rev-vdW-DF2 predicts that the reaction Mo(HN(CH3)2)(N(CH3)2)N* → Mo(N(CH3)2)N* + HN(CH3)2* on Mo/N-terminated β-Mo2N(001) has a Mo-N distance in the transition state (breaking bond) of 3.22 Å, a magnitude of the transition state's imaginary frequency (rigid slab) of 91 cm-1, a net Bader charge on the adsorbate in the transition state of -0.71 e and a zero-point correction to the forward barrier of -0.08 eV.